First-principles data

r²SCAN+rVV10 run on stannite Cu2HgSiTe4 [I-42m] finished: Si–Te nearest-neighbor distance = 2.55 angstrom, Cu–Te nearest-neighbor distance = 2.56 angstrom, Hg–Te nearest-neighbor distance = 2.83 angstrom
r²SCAN+rVV10 run on Y6PdTe2 [Pnma, orthorhombic] finished: Y–Pd nearest-neighbor distance = 2.92 angstrom, Y–Te nearest-neighbor distance = 3.07 angstrom
DFT (r2SCAN) run on Y5Zr3N8 [R-3m, rhombohedral] finished: Zr–N nearest-neighbor distance = 2.31 angstrom, Y–N nearest-neighbor distance = 2.38 angstrom
r²SCAN+rVV10 run on NbSeS [R3m, rhombohedral] finished: Nb–S nearest-neighbor distance = 2.48 angstrom, Nb–Se nearest-neighbor distance = 2.61 angstrom
r²SCAN+rVV10 run on CrZr3Se8 [R-3m, rhombohedral] finished: Cr–Se nearest-neighbor distance = 2.57 angstrom, Zr–Se nearest-neighbor distance = 2.68 angstrom
DFT (r2SCAN) run on Dy2CuGe4O12 [P-1, triclinic] finished: Ge–O nearest-neighbor distance = 1.73 angstrom, Cu–O nearest-neighbor distance = 1.95 angstrom, Dy–O nearest-neighbor distance = 2.25 angstrom
DFT (r2SCAN) run on Sc4In2O9 [P-3c1, trigonal] finished: Sc–O nearest-neighbor distance = 2.06 angstrom, In–O nearest-neighbor distance = 2.13 angstrom
r²SCAN+rVV10 run on Sn2TeBr2 [R-3m, rhombohedral] finished: Sn–Br nearest-neighbor distance = 3.00 angstrom, Sn–Te nearest-neighbor distance = 3.17 angstrom
DFT (r2SCAN) run on ScRuP [P-62m, hexagonal] finished: Ru–P nearest-neighbor distance = 2.41 angstrom, Sc–P nearest-neighbor distance = 2.68 angstrom
r²SCAN+rVV10 run on AmSe2I2 [P-1, triclinic] finished: nearest-neighbour spacing d(Se–Se) = 2.28 angstrom, Am–Se nearest-neighbor distance = 2.97 angstrom, Am–I nearest-neighbor distance = 3.12 angstrom
r²SCAN+rVV10 run on W2Se3S [P-6m2, hexagonal] finished: W–S nearest-neighbor distance = 2.43 angstrom, W–Se nearest-neighbor distance = 2.52 angstrom
r²SCAN+rVV10 run on Ba6IrO2 [C2/m] finished: Ba–O nearest-neighbor distance = 2.46 angstrom, Ba–Ir nearest-neighbor distance = 3.00 angstrom
DFT (r2SCAN) run on Na8GeAs4 [Fd-3m] finished: Ge–As nearest-neighbor distance = 2.51 angstrom, Na–Ge nearest-neighbor distance = 2.97 angstrom, Na–As nearest-neighbor distance = 3.03 angstrom
r²SCAN+rVV10 run on BaAs2 [Pc, monoclinic] finished: nearest-neighbour spacing d(As–As) = 2.42 angstrom, Ba–As nearest-neighbor distance = 3.25 angstrom
DFT (r2SCAN) run on BaRhF6 [R-3m, rhombohedral] finished: Rh–F nearest-neighbor distance = 1.92 angstrom, Ba–F nearest-neighbor distance = 2.80 angstrom
r²SCAN+rVV10 run on HfW2O8 [P-3m1, trigonal] finished: W–O nearest-neighbor distance = 1.72 angstrom, Hf–O nearest-neighbor distance = 2.06 angstrom
DFT (r2SCAN) run on AgTaS3 [Cmcm, orthorhombic] finished: Ag–S nearest-neighbor distance = 2.44 angstrom, Ta–S nearest-neighbor distance = 2.53 angstrom
DFT (r2SCAN) run on Zr3Al2O [P4132, cubic] finished: Zr–O nearest-neighbor distance = 2.30 angstrom, nearest-neighbour spacing d(Al–Al) = 2.72 angstrom
DFT (r2SCAN) run on MgZn2O3 [Cc] finished: Mg–O nearest-neighbor distance = 1.96 angstrom, Zn–O nearest-neighbor distance = 1.97 angstrom
DFT (r2SCAN) run on BaMnAsF [P4/nmm, tetragonal] finished: Mn–As nearest-neighbor distance = 2.58 angstrom, Ba–F nearest-neighbor distance = 2.63 angstrom
r²SCAN+rVV10 run on Y(SH)2Cl [P21/m, monoclinic] finished: H–S nearest-neighbor distance = 1.35 angstrom, H–Cl nearest-neighbor distance = 2.69 angstrom, Y–Cl nearest-neighbor distance = 2.77 angstrom
DFT (r2SCAN) run on KCu4As2 [R-3m] finished: Cu–As nearest-neighbor distance = 2.42 angstrom, K–As nearest-neighbor distance = 3.36 angstrom
DFT (r2SCAN) run on Ba3TiSn2O9 [P-3m1] finished: Ti–O nearest-neighbor distance = 1.99 angstrom, Sn–O nearest-neighbor distance = 2.06 angstrom, Ba–O nearest-neighbor distance = 2.87 angstrom
r²SCAN+rVV10 run on Hg2PBr [Pmma] finished: Hg–P nearest-neighbor distance = 2.41 angstrom, Hg–Br nearest-neighbor distance = 2.77 angstrom
DFT (r2SCAN) run on CaGe2O5 [P-1, triclinic] finished: Ge–O nearest-neighbor distance = 1.75 angstrom, Ca–O nearest-neighbor distance = 2.29 angstrom
r²SCAN+rVV10 run on PdPtTe [C2/m] finished: nearest-neighbour spacing d(Pd–Pd) = 2.64 angstrom, Pt–Te nearest-neighbor distance = 2.65 angstrom
r²SCAN+U run on Ca5VO6 [C2/m, monoclinic] finished: V–O nearest-neighbor distance = 2.28 angstrom, Ca–O nearest-neighbor distance = 2.34 angstrom
r²SCAN+U+rVV10 run on Mg2VCl6 [C2/m] finished: V–Cl nearest-neighbor distance = 2.49 angstrom, Mg–Cl nearest-neighbor distance = 2.50 angstrom
r²SCAN+rVV10 run on Sc3Te4 [C2/m, monoclinic] finished: Sc–Te nearest-neighbor distance = 2.88 angstrom
DFT (r2SCAN) run on CeB2C2 [P4/mbm, tetragonal] finished: B–C nearest-neighbor distance = 1.53 angstrom, Ce–C nearest-neighbor distance = 2.78 angstrom
r²SCAN+rVV10 run on PbSbS2Cl [P21/m] finished: Sb–S nearest-neighbor distance = 2.40 angstrom, Pb–Cl nearest-neighbor distance = 2.82 angstrom
DFT (r2SCAN) run on Ba2Zn2F9 [Pnma] finished: Zn–F nearest-neighbor distance = 1.89 angstrom, Ba–F nearest-neighbor distance = 2.68 angstrom